formula; space group; case; functional; remark; WF [eV]; experiment
TiMoRe2; No. 225; (1 1 0) surface, 6.6 Å thick; GGA-PBE; -; 4.71; -
HfNi2Si2; No. 139; (1 0 0) surface, 3.8 Å thick; revPBE; -; 4.13; -
Mo2Pt3Pd; No. 25; (1 1 0) surface, 6.7 Å thick; GGA-PBE; -; 4.97; -
ScSbSe2Te; No. 160; sheet, N = 2 layers; DFT-LDA; doubtful; 6.27; -
CoNiSi2; No. 4; (0 0 1) surface, 13.3 Å thick; AM05; -; 4.63; -
ZrNb3; No. 65; (0 1 0) surface, 7.2 Å thick; GGA-PBEsol; -; 4.55; -
rutile vanadium dioxide; No. 136; (1 0 0) surface, 11.3 Å thick; DFT-LDA; -; 6.03; VO2 (P21/c): work function = 4.81 eV
AlCu; No. 166; (10-10) surface, 5.6 Å thick; GGA-PBEsol; -; 4.44; -
TiRh; No. 187; (11-20) surface, 10.0 Å thick; GGA-PBE; -; 3.91; -
MnCo; No. 187; (11-20) surface, 7.3 Å thick; GGA-PBE; doubtful; 4.43; -
HfTiN2; No. 123; (1 1 0) surface, 11.1 Å thick; GGA-PBEsol; -; 2.57; -
elemental silver; No. 166; (0001) surface, 14.6 Å thick; rev-vdW-DF2; -; 4.67; Ag (phase not stated): work function = 4.3 eV (vacuum work function)
HfMoCN; No. 156; (11-20) surface, 4.4 Å thick; GGA-PBE; -; 3.69; -
Y2Al2GeSi; No. 38; (0 1 0) surface, 4.0 Å thick; GGA-PBE; -; 3.31; -
ScGe2SbS5; No. 156; sheet, N = 2 layers; HSE06 hybrid DFT; doubtful: the step to a band edge, which was taken from another method's bands, may not hold here; 6.72; -
cobalt monoboride; No. 62; (0 0 1) surface, 3.9 Å thick; DFT-LDA; -; 5.54; -